- reduced-density amorphous InGaZnO4 (ρ = 5.53 g cm⁻³), In atom (bonded to 5 O at 2.03 to 2.40 Å), defect-free, quenched sample 1: r2SCAN with semicore states (remark: such values missed their lab check, which had only other elements; a learned potential made the glass; the sign means little, as η is near 1) quadrupole coupling C_Q of ¹¹⁵In 284 MHz